{"compound": "Cs2BaSnI6", "space_group": "P4/m", "method": "DFT-r2SCAN", "remark": "doubtful", "mean electron effective mass [m_e]": 0.26}
{"compound": "BaAl2HfO6", "space_group": "R32, No. 155", "method": "DFT-r2SCAN", "mean electron effective mass [m_e]": 0.59}
{"compound": "CdHgSnTe4", "space_group": "I-4", "method": "GLLB-SC", "mean electron effective mass [m_e]": 0.05}
{"compound": "HfSi5N8", "space_group": "Pm, No. 6", "system": "(001) in-plane biaxial strain of +2.4%", "method": "DFT-PBEsol", "remark": "doubtful", "mean electron effective mass [m_e]": 0.68}
{"compound": "MnZn4S5", "space_group": "P3m1, No. 156", "system": "(11-20) in-plane biaxial strain of -0.8%", "method": "DFT-PBEsol", "mean electron effective mass [m_e]": 2.61}
{"compound": "CdZnSn2O6", "space_group": "R3, No. 146", "method": "DFT-PBEsol", "mean electron effective mass [m_e]": 0.18}
{"compound": "MgGeO3", "space_group": "C2/m, No. 12", "method": "DFT-PBE", "mean electron effective mass [m_e]": 0.34}
{"compound": "Cu2GaAlTe4", "space_group": "I-4, No. 82", "method": "DFT-PBE", "mean electron effective mass [m_e]": 0.06}
{"compound": "BiSb3S6", "system": "sheet", "method": "GLLB-SC", "mean electron effective mass [m_e]": 0.19}
{"compound": "GeHfO4", "space_group": "P312, No. 149", "method": "DFT-PBEsol", "mean electron effective mass [m_e]": 0.73}
{"compound": "Sn9Ge3O16", "space_group": "C222, No. 21", "method": "PW91", "mean electron effective mass [m_e]": 0.32}
{"compound": "SnGeO4", "space_group": "P2/c, No. 13", "system": "(001) in-plane biaxial strain of +2%", "method": "WC", "mean electron effective mass [m_e]": 0.15}
{"compound": "HfSi5C6", "space_group": "P3m1, No. 156", "method": "GFN1-xTB (tight binding)", "remark": "doubtful", "mean electron effective mass [m_e]": 3.30}
{"compound": "InBN2", "space_group": "R3m", "method": "PW91", "mean electron effective mass [m_e]": 0.15}
{"compound": "CaCdBe6S8", "space_group": "P-42m, No. 111", "method": "DFT-r2SCAN", "mean electron effective mass [m_e]": 0.56}
{"compound": "In6PAs5", "space_group": "Cm", "method": "DFT-r2SCAN", "remark": "doubtful: the gap is so narrow that the bands may be inverted", "mean electron effective mass [m_e]": 0.02}
{"compound": "SrCu2TiSe4", "space_group": "Ama2", "method": "DFT-PBE", "mean electron effective mass [m_e]": 1.15}
{"compound": "Li2ScBiS4", "space_group": "C2/m", "method": "DFT-PBEsol", "remark": "doubtful", "mean electron effective mass [m_e]": 0.89}
{"compound": "SrAgSeBr", "space_group": "P4/nmm, No. 129", "method": "DFT-PBE", "mean electron effective mass [m_e]": 0.19}
{"compound": "ScInGa2O6", "space_group": "R3, No. 146", "method": "DFT-PBE", "mean electron effective mass [m_e]": 0.29}
{"compound": "Cd5Zn5S2Te8", "space_group": "Cm, No. 8", "system": "(100) in-plane biaxial strain of +1%", "method": "DFT (LDA)", "remark": "doubtful: the gap is so narrow that the bands may be inverted", "mean electron effective mass [m_e]": 0.07}
{"compound": "Ge4S2SeTe", "space_group": "Pm, No. 6", "system": "(001) in-plane biaxial strain of +2%", "method": "rev-vdW-DF2", "remark": "doubtful", "mean electron effective mass [m_e]": 0.25}
{"compound": "GaAlP2", "space_group": "Cm, No. 8", "method": "PBEsol+D3", "remark": "doubtful", "mean electron effective mass [m_e]": 0.34}
{"compound": "Al2CS", "space_group": "P3m1, No. 156", "method": "SCAN", "mean electron effective mass [m_e]": 0.39}
{"compound": "MgZnSe2", "space_group": "Cm, No. 8", "system": "(100) in-plane biaxial strain of +1.6%", "method": "DFT-r2SCAN", "mean electron effective mass [m_e]": 0.17}
{"compound": "Rh2O3(II)-type Al2O3", "method": "DFT-PBEsol", "mean electron effective mass [m_e]": 0.36}
{"compound": "Ca2ZrPbO6", "space_group": "P4/mmm, No. 123", "method": "DFT-PBE", "mean electron effective mass [m_e]": 0.31}
{"compound": "InSbSe3", "space_group": "R3m, No. 160", "method": "DFT (LDA)", "remark": "doubtful", "mean electron effective mass [m_e]": 0.24}
{"compound": "WSeTe", "space_group": "P-6m2", "method": "DFT (LDA)", "remark": "doubtful", "mean electron effective mass [m_e]": 0.40}
{"compound": "MgSnO2", "space_group": "Pm, No. 6", "system": "under 2.5 GPa", "method": "optB88-vdW", "mean electron effective mass [m_e]": 0.55}
{"compound": "WMo3S8", "system": "2D slab, +1.5% uniaxial strain along the shortest lattice vector", "method": "DFT-PBEsol", "mean electron effective mass [m_e]": 0.42}
{"compound": "ScNbO4", "space_group": "Cmmm, No. 65", "method": "DFT-PBE", "mean electron effective mass [m_e]": 0.88}